Calculated properties

Crystal; Symmetry; Case; Theory; Remark; Result
ordered Mg0.4Cd0.6O; Imm2; -; HSE06; -; atomic volume 14 Å^3/atom
Mg6O8Ti; Fm-3m; -; r2SCAN+rVV10; -; hole effective mass mh* harmonically averaged over directions 1.953 m0
Ge2HfO8Zr; Cm; at 20 GPa; r2SCANh+SOC; -; atomic volume 11 Å^3/atom
AlAsIn4Sb4; R3m; -; PET-OMat-S (machine-learned potential); without LO-TO splitting; highest-frequency Γ mode without LO–TO splitting 296 cm^-1
Al3NiTa2; R-3m; -; PET-OMat-S (machine-learned potential); -; lowest zone-center optical phonon frequency (negative if imaginary) 109.6 cm^-1
CoLu6Ni4Rh; I4/mmm; -; MACE-MPA-0 (machine-learned potential); -; atomic volume 18 Å^3/atom
CdMgPd3Si; R3m; +1.6% uniaxial strain along [1-100], other dimensions held; MACE-MPA-0 (machine-learned potential); without LO-TO splitting; highest-frequency Γ mode without LO–TO splitting 318 cm^-1
Cd2Be2S3Se; Amm2; -; r2SCAN; -; distance from sulfur to the furthest atom in its first coordination sphere 2.175 Å